Calculated properties

Compound	Case	Theory	Remark	Binding energy (positive if bound) relative to interstitial H 5.2 Å into the β-Ga2O3 (Fermi level at the CBM of β-Ga2O3) [eV]
near-interface V_O–H defect in the a-SiO₂/β-Ga₂O₃(2̄01) stack	1.0 Å deep, β-Ga₂O₃ side of interface 1	r2SCAN meta-GGA	one site in one model; the passivant doesn't stay bonded at the defect; its depth differs with its charge; not checked against measurements	1.16